r2SCAN meta-GGA predicts that Sr3Ag2Zn2 [C2/m] has a R(450 nm) of 61 %, a R(550 nm) of 66 %, a R(633 nm) of 68 % and a R(650 nm) of 67 %.
r2SCAN meta-GGA predicts that Cr2 Mo1 V3 [P4/mmm] has a R(450 nm) of 58 %, a R(550 nm) of 59 %, a R(633 nm) of 58 % and a R(650 nm) of 58 %.
r2SCAN meta-GGA predicts that Cs1 N4 Na1 [I41/amd] has a R(450 nm) of 1 %, a R(550 nm) of 43 %, a R(633 nm) of 57 % and a R(650 nm) of 58 %.
r2SCAN meta-GGA predicts that Pt1 Rh2 Sn3 Y3 [P-62m] has a R(450 nm) of 48 %, a R(550 nm) of 51 %, a R(633 nm) of 48 % and a R(650 nm) of 48 %.
r2SCAN meta-GGA predicts that tetragonal MnFeAs [P4/nmm] has a R(450 nm) of 46 %, a R(550 nm) of 51 %, a R(633 nm) of 53 % and a R(650 nm) of 53 %.
r2SCAN meta-GGA predicts that Ag8 Se1 [I4/mmm] has a R(450 nm) of 56 %, a R(550 nm) of 63 %, a R(633 nm) of 61 % and a R(650 nm) of 62 %.
r2SCAN meta-GGA predicts that Cu2 La3 Zn3 [Cmcm] has a R(450 nm) of 59 %, a R(550 nm) of 63 %, a R(633 nm) of 63 % and a R(650 nm) of 63 %.
r2SCAN meta-GGA predicts that As1 Ba2 Ga2 Ge2 [C2/m] has a R(450 nm) of 45 %, a R(550 nm) of 48 %, a R(633 nm) of 46 % and a R(650 nm) of 45 %.
r2SCAN meta-GGA gives Au6 Ca1 Zn6 [P6/mmm] a R(450 nm) of 70 %, a R(550 nm) of 73 %, a R(633 nm) of 77 % and a R(650 nm) of 77 %.
r2SCAN meta-GGA gives Ba1 Ga3 Mg1 [I-4m2] a R(450 nm) of 58 %, a R(550 nm) of 56 %, a R(633 nm) of 56 % and a R(650 nm) of 56 %.
r2SCAN meta-GGA predicts that Bi1 C1 Hf2 [P63/mmc] has a R(450 nm) of 49 %, a R(550 nm) of 52 %, a R(633 nm) of 55 % and a R(650 nm) of 56 %.
r2SCAN meta-GGA predicts that Hf3Ti7Ga3Sb3 [P-62m] has a R(450 nm) of 43 %, a R(550 nm) of 53 %, a R(633 nm) of 55 % and a R(650 nm) of 55 %.
r2SCAN meta-GGA gives Ni1 Si1 Ta4 [I422] a R(450 nm) of 50 %, a R(550 nm) of 48 %, a R(633 nm) of 51 % and a R(650 nm) of 52 %.
r2SCAN+rVV10 gives Bi2 Pt1 Sr1 [Cmcm] a R(450 nm) of 43 %, a R(550 nm) of 45 %, a R(633 nm) of 49 % and a R(650 nm) of 50 %.
r2SCAN meta-GGA predicts that Ca2Pt4CuGa3 [P-4m2] has a R(450 nm) of 52 %, a R(550 nm) of 62 %, a R(633 nm) of 62 % and a R(650 nm) of 63 %.
r2SCAN meta-GGA predicts that Au6 Ca5 La1 [Cmmm] has a R(450 nm) of 28 %, a R(550 nm) of 58 %, a R(633 nm) of 69 % and a R(650 nm) of 69 %.
r2SCAN meta-GGA gives NiAuAl4 [P4/mmm] a R(450 nm) of 41 %, a R(550 nm) of 36 %, a R(633 nm) of 75 % and a R(650 nm) of 79 %.
r2SCAN meta-GGA gives Nb1 Pd1 Ru1 [C2/m] a R(450 nm) of 59 %, a R(550 nm) of 60 %, a R(633 nm) of 62 % and a R(650 nm) of 62 %.
r2SCAN meta-GGA gives Ca1 In1 Ir1 Sn1 [C2/m] a R(450 nm) of 44 %, a R(550 nm) of 46 %, a R(633 nm) of 50 % and a R(650 nm) of 52 %.
r2SCAN meta-GGA predicts that Sc3TaRu4 [I4/mmm] has a R(450 nm) of 48 %, a R(550 nm) of 48 %, a R(633 nm) of 52 % and a R(650 nm) of 52 %.
r2SCAN meta-GGA gives Pd5 Sb1 Se1 [P4/mmm] a R(450 nm) of 49 %, a R(550 nm) of 51 %, a R(633 nm) of 54 % and a R(650 nm) of 55 %.
r2SCAN meta-GGA gives Al2 Mg1 Pt2 Sr1 [P-3m1] a R(450 nm) of 32 %, a R(550 nm) of 67 %, a R(633 nm) of 59 % and a R(650 nm) of 59 %.
r2SCAN+rVV10 predicts that As3 La8 S1 Se4 [R-3m] has a R(450 nm) of 25 %, a R(550 nm) of 20 %, a R(633 nm) of 10 % and a R(650 nm) of 9 %.
r2SCAN meta-GGA predicts that Au1 Pd1 Pt1 Zn3 Zr3 [P-6] has a R(450 nm) of 54 %, a R(550 nm) of 57 %, a R(633 nm) of 62 % and a R(650 nm) of 61 %.